{"formula": "Si3Ge in the P-4m2 structure with 12.5% Tl occupancy of the Ge sublattice (1.5×10²¹ cm⁻³)", "case": "periodically doped ordered alloy, neutral impurities, r2SCAN cell parameters from before doping, excluding SOC", "xc": "LAK on r2SCAN geometries", "remark": "not checked against measurements", "energy of the conduction-band valley at fractional position 0.33 along the Γ→Z line relative to the conduction-band minimum, undoped host [eV]": 0.156, "doping-induced change in the energy of the electron valley at 0.33 along the Γ→Z line above the conduction band edge [eV]": 0.042}
{"formula": "Si3Ge (P-4m2) with Pb on 2.08% of the Si sites (7.5×10²⁰ cm⁻³)", "case": "ordered alloy, periodic array of neutral dopants, site beside 2 Si and 2 Ge, at the undoped r2SCAN lattice, site symmetry mm2, no spin-orbit coupling", "xc": "TASK on r2SCAN geometries", "remark": "not checked against measurements; another form is close in energy, and other methods may prefer it", "energy of the conduction-band valley at fractional position 0.33 along the Γ→Z line relative to the conduction-band minimum, undoped host [eV]": 0.254, "doping-induced change in the energy of the electron valley at 0.33 along the Γ→Z line above the conduction band edge [eV]": -0.018}
{"formula": "crystalline Si3Ge (P-4m2) with 1.9×10²⁰ cm⁻³ of B impurities at 0.521% Si-site occupancy", "case": "ordered alloy, neutral dopants repeated periodically, site with 4 Si neighbors, r2SCAN lattice constants of the undoped host, site symmetry -42m, SOC neglected", "xc": "LAK on r2SCAN geometries", "remark": "not checked against measurements; another form is close in energy, and other methods may prefer it", "energy of the conduction-band valley at fractional position 0.33 along the Γ→Z line relative to the conduction-band minimum, undoped host [eV]": 0.156, "doping-induced change in the energy of the electron valley at 0.33 along the Γ→Z line above the conduction band edge [eV]": 0.008}
{"formula": "crystalline Si3Ge (P-4m2) with 3.8×10²⁰ cm⁻³ of C impurities at 1.04% Si-site occupancy", "case": "ordered alloy, neutral dopants repeated periodically, site with 4 Si neighbors, r2SCAN lattice constants of the undoped host, site symmetry -42m, SOC neglected", "xc": "LAK on r2SCAN geometries", "remark": "not checked against measurements; another form is close in energy, and other methods may prefer it", "energy of the conduction-band valley at fractional position 0.33 along the Γ→Z line relative to the conduction-band minimum, undoped host [eV]": 0.156, "doping-induced change in the energy of the electron valley at 0.33 along the Γ→Z line above the conduction band edge [eV]": 0.014}
{"formula": "crystalline Si3Ge (P-4m2) with 3.8×10²⁰ cm⁻³ of As impurities at 1.04% Si-site occupancy", "case": "ordered alloy host, neutral dopants in a periodic supercell, site with 2 Si and 2 Ge neighbors, lattice fixed at undoped r2SCAN values, C2v site, without spin-orbit coupling", "xc": "r2SCAN", "remark": "not checked against measurements; another form is close in energy, and other methods may prefer it", "energy of the conduction-band valley at fractional position 0.33 along the Γ→Z line relative to the conduction-band minimum, undoped host [eV]": 0.189, "doping-induced change in the energy of the electron valley at 0.33 along the Γ→Z line above the conduction band edge [eV]": -0.010}
{"formula": "crystalline Si3Ge (P-4m2) with 1.9×10²⁰ cm⁻³ of Sn impurities at 0.521% Si-site occupancy", "case": "ordered alloy host, neutral dopants in a periodic supercell, site with 2 Si and 2 Ge neighbors, lattice fixed at undoped r2SCAN values, C2v site, without spin-orbit coupling", "xc": "TASK on r2SCAN geometries", "remark": "not checked against measurements; another form is close in energy, and other methods may prefer it", "energy of the conduction-band valley at fractional position 0.33 along the Γ→Z line relative to the conduction-band minimum, undoped host [eV]": 0.254, "doping-induced change in the energy of the electron valley at 0.33 along the Γ→Z line above the conduction band edge [eV]": 0.000}